Computed values

La2Si [P-62m] by r2SCAN => net magnetic moment μ 0.00 Bohr magnetons per atom
CuTcO4 [C2/m] by r2SCAN => net magnetic moment μ 0.00 Bohr magnetons per atom
Ba23AgW7TcO48 [F-43m] by r²SCANh => net magnetic moment μ 0.00 Bohr magnetons per atom
SrMg5P4 [P-3m1] by HSE06 => net magnetic moment μ 0.00 Bohr magnetons per atom
NiCo2Ta3Te6 [P31m] by r²SCAN+rVV10 (remark: the magnetic order is undecided) => net magnetic moment μ 0.00 Bohr magnetons per atom
Ni2As [P4/nmm] by r2SCAN => net magnetic moment μ 0.00 Bohr magnetons per atom
strontium tellurite (SrTeO3) [P21/m] by r²SCAN+rVV10 => net magnetic moment μ 0.00 Bohr magnetons per atom
LiInSeS [Pna21] by r²SCAN+rVV10 => net magnetic moment μ 0.00 Bohr magnetons per atom
pentatungsten trisilicide (W5Si3) [P4/nmm] by r2SCAN => net magnetic moment μ 0.00 Bohr magnetons per atom
KMg2V4Si8O24 [P2] by r2SCAN (remark: the magnetic order is undecided) => net magnetic moment μ 0.00 Bohr magnetons per atom
vacancy-ordered double perovskite cesium titanium iodide by r2SCAN => net magnetic moment μ 0.00 Bohr magnetons per atom
RbB4CN3 [Pmma] by r2SCAN => net magnetic moment μ 0.00 Bohr magnetons per atom
radium carbonate (RaCO3) [Pbcm] by r²SCAN+rVV10 => net magnetic moment μ 0.00 Bohr magnetons per atom
KNaLa2V2O8 [P4mm] by r2SCAN => net magnetic moment μ 0.00 Bohr magnetons per atom
NiAl2S3 [Cmc21] by r2SCAN => net magnetic moment μ 0.00 Bohr magnetons per atom
Cu16AuB15S32 [P-4] by r²SCANh (remark: the magnetic order is undecided) => net magnetic moment μ 0.02 Bohr magnetons per atom
Ag5PbF8 [I-4] by r2SCAN => net magnetic moment μ 0.00 Bohr magnetons per atom
Ta2WB2 [Pmmn] by r2SCAN => net magnetic moment μ 0.00 Bohr magnetons per atom
Ho3CuGeS7 [P63] by r2SCAN (remark: 4f moments left out) => net magnetic moment μ 0.00 Bohr magnetons per atom
Ru3Ta4O14 [P42/mnm] by r2SCAN (remark: the magnetic order is undecided) => net magnetic moment μ 0.10 Bohr magnetons per atom
LiNi3O6 [C2/m] by r2SCAN (remark: the magnetic order is undecided) => net magnetic moment μ 0.00 Bohr magnetons per atom
In5SnSb3Te [P1] by HSE06+D3 => net magnetic moment μ 0.00 Bohr magnetons per atom
LaCu5Sn [Pnma] by r2SCAN => net magnetic moment μ 0.00 Bohr magnetons per atom
Ni9Si [Cmmm] by r2SCAN => net magnetic moment μ 0.51 Bohr magnetons per atom